Q: What does r2SCAN+rVV10 give for the (11-20) surface of Cr2Mn [P-3m1] (9.8 Å film)?
A: The density of states within about 0.2 eV of the Fermi level is 1.315 states/eV per atom.

Task: estimate the HSE06 result for the (11-20) face of NiCu3 [P-6m2, hexagonal] (3.7 Å thin film) (remark: doubtful: the cells may be in different spin or electronic states, so their differences needn't come from the stated change).
Answer: density of states within about 0.2 eV of the Fermi level 0.207 states/eV per atom, spin polarisation near the Fermi level -4.03 % and largest spin moment on one atom 0.945 μB